First-principles data

F/a-HfO2 at 6.7 F atoms nm⁻², surface F atom (bonded to Hf; accepting an H bond from O; 1.6 Å below the adsorbate-free surface's top heavy atom) beside intact adsorbed H2O, areal coverage of 0.84 per square nanometer; PBEsol ΔSCF on r2SCAN+rVV10 geometries (remark: its lab check passed, but had no case like this; one small patch, and a learned potential made the glass; the surface is metastable, as it has a lower form; a bond of the surface opens); E_B(F 1s) (adsorbate-free surface E_vac = 0, calibrated to one experimental line): 690.91 eV